With r2SCAN+rVV10, we obtain for Li5Hg2Sn (No. 139) a bulk modulus of 35 GPa. With r2SCAN, we obtain for TiNbAs (Pnma) a bulk modulus of 174 GPa. With r2SCAN+rVV10, we obtain for alpha-BiBr (C2/m) a bulk modulus of 19 GPa. With r2SCAN, we obtain for Cu8Ga7SbO16 (No. 1) a bulk modulus of 91 GPa. Calculations on Mg2Cr3O8 (No. 186) with r2SCAN+U yield a bulk modulus of 156 GPa. With r2SCAN+D4, we obtain for TmBiTe3 (R3m) a bulk modulus of 28 GPa. Calculations on HfSi2 (No. 181) with r2SCAN yield a bulk modulus of 144 GPa. Calculations on Sc5HfC4 (No. 12) with r2SCAN+rVV10 yield a bulk modulus of 122 GPa. With r2SCAN, we obtain for Pr2BiVO8 (No. 119) a bulk modulus of 115 GPa. Calculations on Sc3AsS (No. 62) with r2SCAN yield a bulk modulus of 88 GPa. With r2SCAN+rVV10, we obtain for CuHgInTe3 (C2221) a bulk modulus of 49 GPa. Calculations on YZr15Si16 (No. 8) with r2SCAN yield a bulk modulus of 144 GPa. Calculations on BaY4Si5O17 (No. 11) with r2SCAN yield a bulk modulus of 118 GPa. With r2SCAN, we obtain for Pt2PdSi (Cmcm) a bulk modulus of 219 GPa. With r2SCAN+rVV10, we obtain for HgCd2Te2Se (I-4m2) a bulk modulus of 46 GPa. With r2SCAN, we obtain for Hf2CN (No. 166) a bulk modulus of 264 GPa. Calculations on chalcopyrite CuAlTe2 with r2SCAN+rVV10 yield a bulk modulus of 59 GPa. Calculations on Co11PdGa24 (No. 139) with r2SCAN yield a bulk modulus of 130 GPa. Calculations on β-PbO (Pbcm) with r2SCAN+rVV10 yield a bulk modulus of 29 GPa. When PbO (Pbcm) is measured, the bulk modulus is 23 GPa (massicot (β-PbO), 298 K, isothermal). With r2SCAN, we obtain for Be35CoSe36 (No. 1) a bulk modulus of 56 GPa. Calculations on YTi2N3 (No. 71) with r2SCAN yield a bulk modulus of 235 GPa. Calculations on DyIrSi (No. 62) with r2SCAN yield a bulk modulus of 155 GPa. With r2SCAN, we obtain for MnNi3Ga (No. 15) a bulk modulus of 174 GPa. Calculations on Cu6TaNbTe8 (No. 115) with r2SCAN+rVV10 yield a bulk modulus of 38 GPa.